Computed values

[r2SCAN+rVV10] amorphous Ta62Al27Ba11 oxide (remark: a learned potential made the glass; this method failed its lab check; its conductivities tend to be low): Allen–Feldman thermal conductivity κAF at T = 100 K = 0.321 W/m·K, Allen–Feldman thermal conductivity κAF at T = 150 K = 0.432 W/m·K, Allen–Feldman thermal conductivity κAF at T = 200 K = 0.513 W/m·K, Allen–Feldman thermal conductivity κAF at T = 250 K = 0.573 W/m·K, Allen–Feldman thermal conductivity κAF at T = 400 K = 0.679 W/m·K, Allen–Feldman thermal conductivity κAF at T = 500 K = 0.715 W/m·K
[r2SCAN+rVV10] non-crystalline Te-Ge-Se (26 at.% Ge and 7 at.% Se, balance Te) (remark: a learned potential made the glass; this method failed its lab check; its conductivities tend to be low): Allen–Feldman thermal conductivity κAF at T = 100 K = 0.120 W/m·K, Allen–Feldman thermal conductivity κAF at T = 150 K = 0.124 W/m·K, Allen–Feldman thermal conductivity κAF at T = 200 K = 0.126 W/m·K, Allen–Feldman thermal conductivity κAF at T = 250 K = 0.127 W/m·K, Allen–Feldman thermal conductivity κAF at T = 400 K = 0.128 W/m·K, Allen–Feldman thermal conductivity κAF at T = 500 K = 0.128 W/m·K
[r2SCAN+rVV10] non-crystalline AlSiON (23.2 at.% Al, 18.3 at.% Si, 32.8 at.% O and 25.7 at.% N) (remark: a learned potential made the glass; this method failed its lab check; its conductivities tend to be low): Allen–Feldman thermal conductivity κAF at T = 600 K = 1.67 W/m·K
[r2SCAN+rVV10] amorphous Hf85Al15 oxide (remark: a learned potential made the glass; this method failed its lab check; its conductivities tend to be low): Allen–Feldman thermal conductivity κAF at T = 100 K = 0.390 W/m·K, Allen–Feldman thermal conductivity κAF at T = 150 K = 0.546 W/m·K, Allen–Feldman thermal conductivity κAF at T = 200 K = 0.670 W/m·K, Allen–Feldman thermal conductivity κAF at T = 250 K = 0.763 W/m·K, Allen–Feldman thermal conductivity κAF at T = 400 K = 0.916 W/m·K, Allen–Feldman thermal conductivity κAF at T = 500 K = 0.965 W/m·K